{"formula": "NbSeS", "sg": "P3m1", "case": "1/1 SL", "xc": "PBEsol+DMFT", "largest screened d-shell local moment in the paramagnetic phase [Bohr magnetons]": 0.172, "largest instantaneous d-shell moment m_inst [Bohr magnetons]": 1.692, "quasiparticle mass renormalization": 1.123}
{"formula": "Zr4CoIr", "sg": "I422", "xc": "PBEsol+DMFT", "largest screened d-shell local moment in the paramagnetic phase [Bohr magnetons]": 0.183, "largest instantaneous d-shell moment m_inst [Bohr magnetons]": 1.457, "quasiparticle mass renormalization": 1.070}
{"formula": "VAu2", "sg": "C2/m", "xc": "PBEsol+DMFT", "largest screened d-shell local moment in the paramagnetic phase [Bohr magnetons]": 1.337, "largest instantaneous d-shell moment m_inst [Bohr magnetons]": 2.326, "quasiparticle mass renormalization": 2.221}
{"formula": "MnP-type RhSi", "xc": "PBEsol+DMFT", "largest screened d-shell local moment in the paramagnetic phase [Bohr magnetons]": 0.059, "largest instantaneous d-shell moment m_inst [Bohr magnetons]": 1.165, "quasiparticle mass renormalization": 1.084}